Task: estimate the r2SCAN+rVV10 result for an isolated Ir adatom at an Sn-alloyed A-type step edge on Ir(111) (Sn in alternate edge sites) (remark: the adatom is metastable, as it's lower once it enters or rearranges the surface; the added element's arrangement is assumed).
Answer: distance to the nearest Ir atom at the step's foot 2.52 Å, Bader charge at the step's foot -0.20 e and magnitude of the Hirshfeld spin moment at the step's foot 0.00 μB